First-principles data

formula, space group, system, theory, enthalpy of formation [eV per atom]
Cd5SeTe4, R3m, -, PBE, -0.5
CoCrS2Cl2, -, 2D form, PET-OMat-S (machine-learned potential), -0.8